Calculated properties

HSE06 hybrid DFT gives the (111) face of Pd2Si (palladium silicide) (Fm-3m) (13.1 Å film) a vacuum work function of 4.37 eV. In experiments on Pd2Si (P-62m), the work function is 5.1 eV.
GGA-PBEsol predicts that CsBrF2 (P63/mmc) has an enthalpy of formation of -1.87 eV per atom.